Simulation summary

When ThSnS (space group P4/nmm, No. 129) is calculated with r²SCAN+rVV10, with independent particles, the extinction coefficient k of the film at 193 nm is 2.13, the real part of the film's complex refractive index at 193 nm is 1.87 and the thickness for OD 3 at 193 nm is 50 nm.
When Sc2Mg3Ga6Al9 (space group R-3m, No. 166) is calculated with DFT (r2SCAN), the net magnetization is 0.00 μB/atom.
When Cs2LiTaO4 (space group Pca2_1, No. 29) is calculated with HSE06, on the structure from r²SCANh, the high-frequency dielectric constant (HSE06) is 2.90.
We ran DFT (PBEsol) on Ni2GaAs (space group Pmmn) and found that its mean atomic volume is 13.7 Å³ per atom.
When La4Ti3O12 (space group R-3, No. 148) is calculated with DFT (r2SCAN), the net magnetization is 0.00 μB/atom.
We ran DFT (r2SCAN) on Cu9Zn7Ga2 (space group P-31m) and found that its ΔHf is -0.11 eV atom⁻¹.
When Ti8C6N (space group Fm-3m, No. 225) is calculated with phonons alone in r²SCAN, at 300 K, the r2SCAN electron mean free path at 300 K is 7.8 nm.
When Cs2RbVTe3Se (space group Pmn2_1, No. 31) is calculated with r²SCAN+rVV10, the ΔHf is -1.05 eV atom⁻¹.